DFT results

Task: estimate the r²SCAN+rVV10 result for a slab model of the antipolar orthorhombic Pbca ZrO2 (001) surface (free-standing, 6 cation layers) (indices referred to a 10.1 × 5.3 × 5.1 Å cell, in-plane lattice parameters optimized, as-cut areas used, clean surfaces) (remark: the same calculation in HSE06 missed its lab check; the k-mesh can miss a band edge).
Answer: IP (bulk VBM, average of both sides) 7.19 eV

Q: What does one-shot HSE06 on r²SCAN+rVV10 orbitals and geometries give for a free-standing (001) film of 6 cation layers cut from monoclinic (P21/c) Hf0.5Zr0.5O2 (Hf and Zr in alternate planes, with 1 × (3 O replaced by 2 N) on each face per 27 Å² cell) (remark: not checked against measurements; the k-mesh can miss a band edge)?
A: The higher of the two faces' vacuum levels minus the valence band edge energy is 7.09 eV, the IP (surface with the lower vacuum level) is 7.02 eV, the χ (face with higher E_vac) is 3.01 eV, the electron affinity χ at the face with the lower vacuum level is 2.93 eV and the calculated Eg (counting any surface states) is 4.08 eV.

Q: What does one-shot HSE06 on r²SCAN+rVV10 orbitals and geometries give for a Pca2_1 HfO2 (100) slab in vacuum (7 cation layers) (uncapped clean surfaces, c-axis polar) (remark: this method missed its lab check; the k-mesh can miss a band edge)?
A: The IP (bulk VBM, average of both sides) is 8.80 eV.